Within hybrid DFT (HSE06), a Sb_Se center (site 2 of 2) in a sheet of Mo4S5Se2Te (1 out of 8) (remark: doubtful) is found to have a computed largest energy gap near the Fermi level of 1.268 eV.

Within vdW-DF3-opt1, a (110) film of SrSc4Zn5 (about 7 Å thick (on the ordered crystal's own axes), with Ba for the outermost Sr) is found to have a vacuum work function of 3.51 eV.